First-principles data

Compound	Functional	Remark	Result
Im-3m W(110) on Ia-3 Pr2O3(110)	r²SCAN+rVV10	this method failed a lab check: work of separation	ideal work of separation 1.58 J m-2
Tl (0001) deposited on Mg-ended aluminium diboride-type MgB2 (0001)	r²SCAN+rVV10	-	ideal work of separation 1.23 J m-2; adhesion energy Wad (capped at twice the metal's surface energy) 0.94 J m-2; contact angle (CA) 0 degrees; interfacial spacing d 2.68 angstrom
body-centered cubic Nb (110)/monoclinic Cu2SiSe3 (010)	r²SCAN+rVV10	this method failed a lab check: work of separation	ideal work of separation 2.98 J m-2
CuPd (110) deposited on scheelite-type LiYF4 (101)	r²SCAN+rVV10	this method failed a lab check: a work of adhesion's change between two substrates	ideal work of separation 0.51 J m-2; adhesion energy Wad (capped at twice the metal's surface energy) 0.51 J m-2; contact angle (CA) 137 degrees
cubic LaCd (100)/chalcopyrite CuInTe2 (001)	r²SCAN+rVV10	this method failed a lab check: work of separation	ideal work of separation 2.43 J m-2
orthorhombic PtSi (100)/zircon-type TbAsO4 (100)	r²SCAN+rVV10	this method failed a lab check: work of separation	ideal work of separation 0.93 J m-2
tetragonal CdSiAs2 (101)/tetragonal CdGeAs2 (101), lattice match 2	r²SCAN+rVV10	-	work of separation W_sep 1.47 J m-2; closest atomic contact across the interface 2.36 angstrom; interfacial dipole step Δ_dip 0.02 eV
CuZn (110) deposited on Ti-ended Mn5Si3-type Ti5Si3 (10−11)	r²SCAN+rVV10	-	ideal work of separation 3.16 J m-2; adhesion energy Wad (capped at twice the metal's surface energy) 3.16 J m-2; contact angle (CA) 16 degrees; interfacial spacing d 1.25 angstrom
orthorhombic SrBi2Ta2O9 (100)/cubic SrTiO3 (100)	r²SCAN+rVV10	-	ideal work of separation 1.93 J m-2; minimum distance across the interface d_min 1.94 angstrom; interface dipole (ID) 1.31 eV
L12 Ni3Si (111)/tetragonal SrHBr (001)	r²SCAN+rVV10	this method failed a lab check: work of separation	ideal work of separation 0.53 J m-2
hexagonal LaCu2 (10-11)/cubic ScSb (100)	r²SCAN+rVV10	-	ideal work of separation 1.51 J m-2; minimum distance across the interface d_min 2.56 angstrom; Φ(film) − Φ(substrate) -1.17 eV
hcp Er (0001)/cubic InP (110)	r²SCAN+rVV10	this method failed a lab check: work of separation	ideal work of separation 2.47 J m-2